First-principles data

Fe3Ni in Immm / PBEsol+DMFT / largest long-lived d-shell local moment in the paramagnetic state 1.974 Bohr magnetons / largest instantaneous d-shell magnetic moment 2.442 Bohr magnetons
LaCr4Al8 in C2/m / PBEsol+DMFT / largest long-lived d-shell local moment in the paramagnetic state 0.997 Bohr magnetons / largest instantaneous d-shell magnetic moment 2.252 Bohr magnetons
Co₃Fe₂Mn₂ in #139 / PBEsol+DMFT / largest long-lived d-shell local moment in the paramagnetic state 2.065 Bohr magnetons / largest instantaneous d-shell magnetic moment 2.522 Bohr magnetons
B11 AuTi, Bi substitutional on Au (Bi_{Au}), 25% Bi / PBEsol+DMFT / largest long-lived d-shell local moment in the paramagnetic state 0.376 Bohr magnetons / largest instantaneous d-shell magnetic moment 1.708 Bohr magnetons
Al₈Ni in #139 / PBEsol+DMFT / largest long-lived d-shell local moment in the paramagnetic state 0.042 Bohr magnetons / largest instantaneous d-shell magnetic moment 0.986 Bohr magnetons
CuZrF₆ (copper(II) hexafluorozirconate) in #12 / PBEsol+DMFT / largest long-lived d-shell local moment in the paramagnetic state 0.967 Bohr magnetons / largest instantaneous d-shell magnetic moment 0.987 Bohr magnetons
Mo3VS5Se3 in P3m1 / PBEsol+DMFT / largest long-lived d-shell local moment in the paramagnetic state 0.520 Bohr magnetons / largest instantaneous d-shell magnetic moment 1.846 Bohr magnetons
HgMnO3 in R-3 / PBEsol+DMFT / largest long-lived d-shell local moment in the paramagnetic state 2.931 Bohr magnetons / largest instantaneous d-shell magnetic moment 3.132 Bohr magnetons
pyrite-type PbO2 in Pa-3, Ni substituting for Pb, 1 in 8 / PBEsol+DMFT / largest long-lived d-shell local moment in the paramagnetic state 0.038 Bohr magnetons / largest instantaneous d-shell magnetic moment 1.210 Bohr magnetons
MgTiIrPt in I-4m2 / PBEsol+DMFT / largest long-lived d-shell local moment in the paramagnetic state 0.081 Bohr magnetons / largest instantaneous d-shell magnetic moment 1.563 Bohr magnetons / quasiparticle mass renormalization 1.077
TiNiAs in Pnma, (001) surface, 10.6 Å film / PBEsol+DMFT / largest long-lived d-shell local moment in the paramagnetic state 0.644 Bohr magnetons / largest instantaneous d-shell magnetic moment 1.728 Bohr magnetons / quasiparticle mass renormalization 1.466
CsCl-type PdMn, Sn substitutional on Pd (Sn_{Pd}), 1 in 16 / PBEsol+DMFT (remark: not the ground state) / largest long-lived d-shell local moment in the paramagnetic state 3.988 Bohr magnetons / largest instantaneous d-shell magnetic moment 4.063 Bohr magnetons
VNbNa₂S₄ in #187 / PBEsol+DMFT / largest long-lived d-shell local moment in the paramagnetic state 0.209 Bohr magnetons / largest instantaneous d-shell magnetic moment 1.875 Bohr magnetons
Ga₂Ti₂Y (100) surface in #139, 4.0 Å film / PBEsol+DMFT / largest long-lived d-shell local moment in the paramagnetic state 0.682 Bohr magnetons / largest instantaneous d-shell magnetic moment 1.778 Bohr magnetons / quasiparticle mass renormalization 1.432
Ni₃Mn in #194 / PBEsol+DMFT / largest long-lived d-shell local moment in the paramagnetic state 3.460 Bohr magnetons / largest instantaneous d-shell magnetic moment 3.638 Bohr magnetons
WMnBaO₆ (112̄0) surface in #149, 7.6 Å film / PBEsol+DMFT / largest long-lived d-shell local moment in the paramagnetic state 2.941 Bohr magnetons / largest instantaneous d-shell magnetic moment 3.128 Bohr magnetons
Cu2Bi5O12 in C2/m, neutral Bi vacancy (site 2 of 3), 38-atom cell / PBEsol+DMFT / largest long-lived d-shell local moment in the paramagnetic state 0.606 Bohr magnetons / largest instantaneous d-shell magnetic moment 1.007 Bohr magnetons
C40 chromium disilicide in #180 / PBEsol+DMFT / largest long-lived d-shell local moment in the paramagnetic state 0.086 Bohr magnetons / largest instantaneous d-shell magnetic moment 1.806 Bohr magnetons
CuCo₃Ru in #160 / PBEsol+DMFT / largest long-lived d-shell local moment in the paramagnetic state 0.884 Bohr magnetons / largest instantaneous d-shell magnetic moment 1.650 Bohr magnetons / quasiparticle mass renormalization 2.107
MnNi3Ga2 in P-3m1, (10-10) surface, 7.0 Å film / PBEsol+DMFT / largest long-lived d-shell local moment in the paramagnetic state 3.566 Bohr magnetons / largest instantaneous d-shell magnetic moment 3.713 Bohr magnetons
Mo2V2S3Te5 in P3m1, neutral V-on-Te antisite (site 5 of 5), 36-atom cell / PBEsol+DMFT / largest long-lived d-shell local moment in the paramagnetic state 0.897 Bohr magnetons / largest instantaneous d-shell magnetic moment 2.131 Bohr magnetons
stannite-type copper zinc germanium selenide, Co substitutional on Cu (Co_{Cu}), 1 in 8 / PBEsol+DMFT / largest long-lived d-shell local moment in the paramagnetic state 1.922 Bohr magnetons / largest instantaneous d-shell magnetic moment 1.995 Bohr magnetons
FeNaGe₂O₆ (001) surface in #15, 10.5 Å film / PBEsol+DMFT (remark: not the ground state) / largest long-lived d-shell local moment in the paramagnetic state 4.737 Bohr magnetons / largest instantaneous d-shell magnetic moment 4.761 Bohr magnetons
VS (vanadium monosulfide) in #62 / PBEsol+DMFT / largest long-lived d-shell local moment in the paramagnetic state 0.454 Bohr magnetons / largest instantaneous d-shell magnetic moment 1.906 Bohr magnetons / quasiparticle mass renormalization 1.546
VTa₄N₅ in #187, neutral vacancy on the Ta sublattice (v_{Ta}) (site 2 of 2), 40-atom cell / PBEsol+DMFT / largest long-lived d-shell local moment in the paramagnetic state 0.108 Bohr magnetons / largest instantaneous d-shell magnetic moment 1.720 Bohr magnetons
V₄Ni₃CuO₁₄ in #1 / PBEsol+DMFT / largest long-lived d-shell local moment in the paramagnetic state 1.837 Bohr magnetons / largest instantaneous d-shell magnetic moment 1.888 Bohr magnetons
AlCr₃Mn₂S₈ in #166 / PBEsol+DMFT / largest long-lived d-shell local moment in the paramagnetic state 4.721 Bohr magnetons / largest instantaneous d-shell magnetic moment 4.752 Bohr magnetons
Ir₇Mn in #139 / PBEsol+DMFT / largest long-lived d-shell local moment in the paramagnetic state 2.638 Bohr magnetons / largest instantaneous d-shell magnetic moment 3.065 Bohr magnetons
PdTi (110) surface in #123, 3.9 Å film / PBEsol+DMFT / largest long-lived d-shell local moment in the paramagnetic state 0.722 Bohr magnetons / largest instantaneous d-shell magnetic moment 1.777 Bohr magnetons / quasiparticle mass renormalization 1.691
211 MAX phase AlTi₂C / PBEsol+DMFT / largest long-lived d-shell local moment in the paramagnetic state 0.007 Bohr magnetons / largest instantaneous d-shell magnetic moment 1.553 Bohr magnetons
Ru₂TaTi₃ in #123 / PBEsol+DMFT / largest long-lived d-shell local moment in the paramagnetic state 0.069 Bohr magnetons / largest instantaneous d-shell magnetic moment 1.590 Bohr magnetons
Co₂FeHf₆N₆ in #69 / PBEsol+DMFT / largest long-lived d-shell local moment in the paramagnetic state 0.437 Bohr magnetons / largest instantaneous d-shell magnetic moment 1.572 Bohr magnetons / quasiparticle mass renormalization 1.875